First-principles data

crystal  case  functional  remark  ΔGr at 1 bar and 100 °C [kJ/mol]
gas-phase reaction MoCp2 + Si(NH2)4 → MoH(NHSi(NH2)3)Cp2  second reactant: a molecular model of an amino group; surface modeled: silicon nitride  ωB97M-V//ωB97X-D3(BJ)  not checked against measurements  21.5